DFT results

Task: estimate the r2SCAN+rVV10 result for a surface Si atom (bonded to 3 N, and to F of the adsorbate; 0.1 Å above the adsorbate-free surface's top heavy atom) beside intact adsorbed HF on bare β-Si3N4 (10-10) surface (surface concentration Γ = 0.76 nm⁻²) (remark: at best metastable, as a reacted form is lower).
Answer: shortest bond length Si-N 1.65 Å, longest bond length Si-N 1.66 Å and bond length Si-F (to the adsorbate) 1.99 Å